Computed values

CoCuP4 (No. 2)
functional: WC
theoretical bandgap energy: 0.00 eV

AuBiNCl (No. 160)
functional: rVV10
formation energy: 0.44 eV atom⁻¹

InGaPSb (No. 25)
functional: MACE-MPA-0 (machine-learned potential)
volume: 28.0 Å³/atom

HfTiNb2C2N2 (No. 156), SL with (m, n) = (2, 2)
functional: DFT (LDA)
formation energy: -1.28 eV atom⁻¹

Li2BiSbS4 (No. 123), SL with (m, n) = (1, 1)
functional: DFT-r2SCAN
density ρ: 4.740 g cm⁻³
nearest-neighbor distance averaged over all atoms: 2.675 angstrom
lattice constant a: 5.564 angstrom
length of lattice vector c: 5.351 angstrom
average distance from Bi to its 6 nearest neighbors: 2.746 angstrom
average distance from Sb to its 6 nearest neighbors: 2.746 angstrom

AgNiPdSn (No. 156)
functional: DFT-PBEsol
volume: 17.9 Å³/atom

W2CrMoN4 (No. 164), SL with (m, n) = (1, 1)
functional: DFT-PBEsol
remark: doubtful
volume: 9.5 Å³/atom

TaNbCS (No. 44)
functional: DFT-r2SCAN
mean density of states in a window of roughly ±0.4 eV centred on E_F: 0.168 states/eV per atom